Be on Ga's site in β-Ga2O3 (C2/m) (on the 4i site with 4 O neighbours at a mean 1.85 Å) was studied in r2SCAN, where its closest beryllium–oxygen distance, charge state +1 equals 1.56 Å, its Be dopant offset from the lattice site at q = +1 equals 0.41 Å, its closest beryllium–oxygen distance, charge state 0 equals 1.62 Å, its Be dopant offset from the lattice site at q = 0 equals 0.19 Å, its closest beryllium–oxygen distance, charge state -1 equals 1.64 Å and its Be dopant offset from the lattice site at q = -1 equals 0.07 Å.
Be on In's site in ZnInGaO4 (R3m) was studied in HSE06, where its closest beryllium–oxygen distance, charge state +3 equals 1.62 Å, its Be dopant offset from the lattice site at q = +3 equals 0.80 Å, its closest beryllium–oxygen distance, charge state +2 equals 1.64 Å, its Be dopant offset from the lattice site at q = +2 equals 0.72 Å, its closest beryllium–oxygen distance, charge state +1 equals 1.67 Å and its Be dopant offset from the lattice site at q = +1 equals 0.63 Å.
Within DD-RSH-CAM, a Be-on-Si substitution (Be_Si) in orthorhombic N2 O1 Si2 (Cmc2_1, #36) (remark: this charge state isn't settled) is found to have a closest beryllium–oxygen distance, charge state +2 of 1.45 Å, a Be dopant offset from the lattice site at q = +2 of 0.62 Å, a closest beryllium–oxygen distance, charge state +1 of 1.51 Å, a Be dopant offset from the lattice site at q = +1 of 0.07 Å, a closest beryllium–oxygen distance, charge state 0 of 1.53 Å and a Be dopant offset from the lattice site at q = 0 of 0.11 Å.
A Be-on-Y substitution (Be_Y) in cubic Y2O3 (Wyckoff 8a site, 6-fold coordinated by O, mean neighbour distance 2.28 Å) was studied in HSE06 (remark: this charge state isn't settled), where its closest beryllium–oxygen distance, charge state +3 equals 1.63 Å, its Be dopant offset from the lattice site at q = +3 equals 0.93 Å, its closest beryllium–oxygen distance, charge state +2 equals 1.64 Å, its Be dopant offset from the lattice site at q = +2 equals 0.90 Å, its closest beryllium–oxygen distance, charge state +1 equals 1.71 Å and its Be dopant offset from the lattice site at q = +1 equals 0.73 Å.
A Be-on-Sn substitution (Be_Sn) in alpha-SnO (P4/nmm, #129) was studied in DD-RSH-CAM, where its closest beryllium–oxygen distance, charge state 0 equals 1.56 Å and its Be dopant offset from the lattice site at q = 0 equals 1.13 Å.
A Be-on-Hf substitution (Be_Hf) in tetragonal Hf1 O2 (P4_2/nmc, #137) was studied in HSE06 (remark: this charge state isn't settled), where its closest beryllium–oxygen distance, charge state +2 equals 1.70 Å, its Be dopant offset from the lattice site at q = +2 equals 0.90 Å, its closest beryllium–oxygen distance, charge state +1 equals 1.67 Å, its Be dopant offset from the lattice site at q = +1 equals 0.67 Å, its closest beryllium–oxygen distance, charge state -2 equals 1.63 Å and its Be dopant offset from the lattice site at q = -2 equals 0.97 Å.
Within r2SCAN, a Be-on-Sn substitution (Be_Sn) in rutile SnO2 (P4_2/mnm, #136) (remark: this charge state isn't settled) is found to have a closest beryllium–oxygen distance, charge state +2 of 1.57 Å, a Be dopant offset from the lattice site at q = +2 of 0.80 Å, a closest beryllium–oxygen distance, charge state +1 of 1.62 Å, a Be dopant offset from the lattice site at q = +1 of 0.73 Å, a closest beryllium–oxygen distance, charge state -1 of 1.62 Å and a Be dopant offset from the lattice site at q = -1 of 0.79 Å.
A Be-on-Al substitution (Be_Al) in MgAl2O4 spinel was studied in HSE06, where its closest beryllium–oxygen distance, charge state +1 equals 1.63 Å, its Be dopant offset from the lattice site at q = +1 equals 0.51 Å, its closest beryllium–oxygen distance, charge state 0 equals 1.63 Å, its Be dopant offset from the lattice site at q = 0 equals 0.33 Å, its closest beryllium–oxygen distance, charge state -1 equals 1.89 Å and its Be dopant offset from the lattice site at q = -1 equals 0.03 Å.